Al$_{2}$GaPAs$_{2}$ (No. 44) was studied in PET-OMat-S (machine-learned potential), where its volume equals 23 A^3/atom. Within PET-OMat-S (machine-learned potential), plutonium germanide (Pu$_{3}$Ge) (No. 99) (remark: doubtful) is found to have a volume of 22 A^3/atom.